Computed values

According to DFT (r2SCAN), orthorhombic lutetium orthoaluminate (LuAlO3) (space group Pnma) has a Lu 5d PDOS per atom integrated over occupied states of 1.2, a centre of gravity of the occupied Lu 5d states with respect to the top of the valence band of -2.76 eV, a Lu 4f PDOS per atom integrated over occupied states of 14, a centre of gravity of the occupied Lu 4f states with respect to the top of the valence band of -1.57 eV, an Al 3p PDOS per atom integrated over occupied states of 0.7 and a centre of gravity of the occupied Al 3p states with respect to the top of the valence band of -3.79 eV. According to DFT (r2SCAN), tetragonal YPd2GeSi (space group I4mm) has a Ge 4p PDOS per atom integrated over occupied states of 3.0, an occupied Ge 4p band centre relative to EF of -3.50 eV, a Si 3p PDOS per atom integrated over occupied states of 2.9 and an occupied Si 3p band centre relative to EF of -3.75 eV.